crystal & case & functional & remark & total adsorption energy of the two co-adsorbed reactants (negative for exothermic adsorption) [eV] \\
\hline
α-cristobalite SiO2 cut along the (101) plane and hydroxylated to 4.9 Q³ Si–OH groups per nm² & etch step (*O)2SnF2 + HF(g) + H2O(g) → (*O)SnF3···*OH + H2O(g) (HF adding across the Sn-O back bond, with H2O as the proton's relay; once the site has reacted with 1 HF; Sn in place of the reacting Si atom; the site also has a dative bond to *OH), cell area 1.63 nm² & rev-vdW-DF2//r2SCAN+rVV10 & not checked against measurements & -1.65 \\
β-Si3N4(0001) with a mixed termination of 6.0 NH2 nm⁻² and 6.0 NH nm⁻² & etch step (*N)2(*NH)SiH + HF(g) + H2O(g) → (*N)2(*NH)SiF + H2(g) + H2O(g) (HF replacing H, with H2O as the proton's relay), cell area 1.50 nm² & r2SCAN+rVV10 & not checked against measurements & -1.44 \\